{"formula": "awaruite (Ni₃Fe)", "case": "at 7.5 GPa", "xc": "DFT (PBEsol)", "remark": "without LO-TO splitting", "highest optical phonon frequency at Γ [1/cm]": 307}
{"formula": "GaAl3Sb2As2", "sg": "Pm", "case": "+2% uniaxial strain along [010]", "xc": "PET-OMat-S (machine-learned potential)", "remark": "without LO-TO splitting", "highest optical phonon frequency at Γ [1/cm]": 338}
{"formula": "ScNbH₂", "sg": "Pmmm", "case": "+2.4% biaxial strain in the (100) plane", "xc": "DFT (PBE)", "remark": "without LO-TO splitting", "highest optical phonon frequency at Γ [1/cm]": 1357}
{"formula": "Hf₃ZrO₈", "sg": "P4̄2m", "xc": "BLYP", "remark": "without LO-TO splitting", "highest optical phonon frequency at Γ [1/cm]": 697}